DFT results

formula, symmetry, functional, bulk modulus [GPa]
AlBS3, #36, r2SCAN+rVV10, 51
Bi2SnBa7O2, #139, r2SCAN+rVV10, 38
Ti2Ni2SnSb, R3m, r2SCAN, 138
In4Rh2Y5, #55, r2SCAN, 74